(11-20)-oriented rhombohedral Ga4CuNi2Y surface in R-3m, rhombohedral, 8.1 Å thick film / vdW-DF2 (remark: doubtful) / electronic DOS in a window of about ±0.2 eV centered on the Fermi energy 0.457 states/eV per atom
MgCdSSe in Pmn21, (100) surface, 4.2 Å film / HSE06 hybrid DFT / ionization potential (IP) 6.84 eV
hexagonal Ni2Ge in P63/mmc, hexagonal, germanium-site iron (FeGe), 1 out of 12 / PBEsol+DMFT / largest lasting magnetic moment of any d shell in the paramagnetic regime 2.598 μB / maximum short-time (τ = 0) d-shell moment 2.757 μB
trigonal SnSrP2O8 in P-3, trigonal, neutral interstitial copper atom (Cu_i), supercell size: 36 atoms, reference: pure elements / HSE06 hybrid DFT (remark: doubtful: it includes the strain energy of another functional's geometry) / E_f 3.76 eV
tetragonal SnSr4P in P4/mmm, tetragonal / GGA-PBEsol / bulk modulus 32 GPa
RbNaIrF6 in P312 / SCAN+rVV10 / largest local magnetic moment (spin contribution) 0.764 μB
orthorhombic Ga6InAs3Sb4 in Imm2, orthorhombic, neutral missing antimony atom (VSb) (site 1 of 4), supercell size: 28 atoms, reference: pure elements / r2SCAN meta-GGA / E_f 2.25 eV
trigonal MoNa3Cl6 in P-31c, trigonal, molybdenum-site vanadium, 1 out of 4 / DFT-LDA / total spin moment ms of the cell 11 μB / largest local magnetic moment (spin contribution) 2.495 μB